Simulation summary

We ran WC on a Mg substitutional on Ti in TiSb2 (I4/mcm, #140) (1-in-8 replacement) and found that its average DOS within approximately ±0.4 eV of the Fermi level is 0.491 states/eV per atom.

We ran DFT-r2SCAN on LuNi2Ge2 (I4/mmm, #139) and found that its average DOS within approximately ±0.2 eV of the Fermi level is 0.602 states/eV per atom.

When Pd2PtNi12 (C2/m, #12) is calculated with EAM (force field), the B0 is 174 GPa.

When NbW (Cmmm) is calculated with DFT-r2SCAN, the average DOS within approximately ±0.4 eV of the Fermi level is 0.667 states/eV per atom.

When neutral La on the Y site (4-fold site) in LaY2LuO6 (P3m1, #156) (pure-element reservoirs, 30-atom supercell) is calculated with SevenNet-l3i5 (machine-learned potential), the E_f is 0.35 eV.

When the (100) face of HfTiO4 (Pmn2_1, #31) (5.8 Å thick film) is calculated with SevenNet-0 (machine-learned potential), the surface energy γ is 0.36 J m-2.

We ran DFT-PBE on HfTiTaN3 (P3m1) and found that its calculated electronic band gap is 0.00 eV.

When the (110) face of L10 PdNi (7.5 Å thick film) is calculated with DFT-PBEsol, the surface energy γ is 2.09 J m-2.

When the (100) face of Cd2SeS (Pmn2_1, #31) (6.4 Å thick film) is calculated with DFT-r2SCAN, the average nearest-neighbour interatomic distance is 2.524 Å, the film thickness (nucleus to nucleus) is 4.688 Å and the closest atom–atom distance is 2.471 Å.

When a neutral Al vacancy (site 1 of 2) in InGa2Al2As5 (Cm) (30-atom cell) is calculated with LAK (remark: doubtful: the moment doesn't fit the electron count, so bands are partly filled on this k-mesh), the total spin moment ms of the cell is 1.667 μB and the maximum site-projected spin moment is 0.229 μB.

When RhCo (P-6m2, #187) is calculated with DFT-PBEsol, the average DOS within approximately ±0.2 eV of the Fermi level is 1.146 states/eV per atom, the mean carrier speed at the Fermi energy is 3.488 10⁵ m/s, the spin polarization near the Fermi level is -18.73 % and the maximum site-projected spin moment is 1.944 μB.

We ran PBEsol+D3(BJ) on the neutral Br vacancy (next to 3 Li) in LiSbBr4 (R-3m, #166) (pure-element reservoirs, 24-atom supercell) (remark: doubtful: it includes the strain energy of another functional's geometry) and found that its E_f is -2.11 eV.

When MnFeSe2 (P-3m1, #164) is calculated with PET-OMat-S (machine-learned potential), the elastic tensor component C44 is 41.32 GPa, the isotropic Poisson ratio (VRH) is 0.316, the longitudinal sound velocity vl (polycrystalline) is 4.902 km/s, the aggregate shear-wave velocity VS is 2.544 km/s and the Debye temperature from elastic constants is 335.1 K.

We ran PET-OMat-S (machine-learned potential) on Ni2GeSi (Pmn21) (remark: without LO-TO splitting) and found that its highest Γ-point phonon frequency is 384 1/cm.

When a Cr substitutional on W in WSiC2 (R3m, #160) (1-in-7 replacement) is calculated with AM05 (remark: doubtful: it includes the strain energy of another functional's geometry), the ΔE_sub is -0.03 eV.

We ran DFT-PBE on the (11-20) surface of LiBSe2 (P3m1) (3.5 Å film) (remark: doubtful: it includes the strain energy of another functional's geometry) and found that its surface energy γ is -0.25 J m-2.

We ran DFT (LDA) on a 2D sheet of NbO2 (P6_3/mmc, #194) (1 monolayer) and found that its cleavage energy Ecl is 0.12 J m-2.

When a Ga substitutional on Zn (site 5 of 6) in Zn3SeTe2 (P3m1, #156) (doped with 5.56% gallium) is calculated with r²SCAN0 (remark: doubtful), the total spin moment ms of the cell is 0.500 μB and the maximum site-projected spin moment is 0.147 μB.

When the (010) surface of CdMnZnTe3 (Imm2) (6.6 Å film) is calculated with DFT-PBEsol, the magnetic moment per atom is 0.83 μB per atom.

We ran MACE-MPA-0+D3(BJ) (machine-learned potential) on InGaP6O18 (P1, #1) and found that its modulus of rigidity (Hill average) is 40.52 GPa, its Young's modulus (Voigt–Reuss–Hill average) is 97.42 GPa, its ω_max(Γ) of the simulation cell is 1270 1/cm, its formation energy referenced to the Cc phases of InP3O9 and GaP3O9 is 1.106 meV atom⁻¹, its isotropic Poisson ratio (VRH) is 0.202 and its longitudinal sound velocity vl (polycrystalline) is 5.747 km/s.

We ran DFT-r2SCAN on a Se substitutional on S in RbLaS2 (R-3m, #166) (1-in-14 replacement) and found that its lattice parameter a is 4.328 Å, its lattice constant c is 23.04 Å, its avg. dopant–NN distance (3 neighbors) is 3.029 Å and its ΔV_atom/V_atom is 0.808 %.

When InGaSb2 (C222, #21) is calculated with SevenNet-0 (machine-learned potential), the formation energy is 0.04 eV atom⁻¹.

We ran WC on the (11-20) face of YSi2 (P6/mmm, #191) (10.2 Å thick film) and found that its average DOS within approximately ±0.2 eV of the Fermi level is 0.369 states/eV per atom.

When NiCu2 (Fmmm) is calculated with DFT-PBEsol, the mean atomic volume is 11.0 Å³/atom.